{"formula": "Lu2BiSbO6", "sg": "R3", "xc": "r2SCAN+D4", "net magnetization [μB per atom]": 0.00}